Computed values

When MnNi2As [P4/mmm] is calculated with PBEsol+DMFT, the largest lasting moment of a d shell in the paramagnet is 3.254 μB and the largest instantaneous moment of a d shell is 3.467 μB. When Cs3RbK2P2 [P3m1] is calculated with HSEsol, the calculated smallest direct gap is 0.802 eV.